Simulation summary

formula & method & remark & result \\
\hline
niobium carbide (100) contact to monolayer molybdenum ditelluride & r2SCAN+rVV10 with HSE06 band edges & this method failed a lab check: a barrier's change between two contacts, against spectra & electron barrier 0.249 eV; hole barrier 1.127 eV \\
yttrium fluoride (001) (β-YF3 type) covered by cobalt aluminide (110) & r2SCAN+rVV10 with HSE06 band edges & - & electron barrier 3.84 eV \\